r2SCAN+rVV10 predicts that Ba₂Bi₃Zn₂ (Cmcm, orthorhombic) has an elastic constant C11 of 68.5 GPa, an elastic constant C12 of 28.3 GPa, an elastic constant C13 of 22.6 GPa, an elastic constant C22 of 53.3 GPa, an elastic constant C23 of 25.2 GPa and an elastic constant C33 of 58.4 GPa.

r2SCAN meta-GGA predicts that Mg4NiZn3 (P4/mmm) has an interband ε2 at 3 eV of 8.2 and an interband ε2 at 5 eV of 2.2.

r2SCAN meta-GGA gives Cs₂H₆IrNa (P3̄m1, trigonal) a bulk modulus B of 12 GPa.

r2SCAN meta-GGA predicts that BiPd₅Te (P4/mmm, tetragonal) has a maximum ρλ over the transport axes of 15.8 ×10⁻¹⁶ Ω m².

r2SCAN meta-GGA predicts that Cr₃V₄ (R3̄m, rhombohedral) has a largest local spin moment inside an integration sphere of 1.75 Bohr magnetons.

r2SCAN meta-GGA predicts that LaIrO5 (P-1) has a volume dependence of the magnetic moment, ∂ln m/∂ln V of 0.01 and an incompressibility K of 61.6 GPa.

HSE06 hybrid DFT predicts that Cl₅Pu₂ (C2/c, monoclinic) has a theoretical VBM–CBM gap of 0.4 eV.

r2SCAN meta-GGA gives CeCo₄EuSi₄ (P4/mmm, tetragonal) an average Ce Bader charge of 1.54 e, an average Eu Bader charge of 1.39 e, an average Co Bader charge of -0.57 e and an average Si Bader charge of -0.16 e.

r2SCAN meta-GGA predicts that Mg7Rh3 (C2/m) has a spectral position of the reflectivity minimum of 420 nm and a reflectivity at the dip of 48 %.

r2SCAN shifted to the HSE06 gap gives CdO₁₂S₃Ti (R3c, rhombohedral) a refractive index n (λ → ∞) of 1.75, an electronic dielectric constant of 3.05, an optical constant n at 589 nm of 1.80, a long-wavelength birefringence of 0.020, a birefringence (λ = 589 nm) of 0.026 and an Abbe value of 20.

r2SCAN+rVV10 predicts that K2ZrSe2S (C2/c) has a ΔEf of -1.6 eV atom⁻¹.

HSE06 hybrid DFT gives AsLaS (Pnma, orthorhombic) a theoretical VBM–CBM gap of 0.6 eV.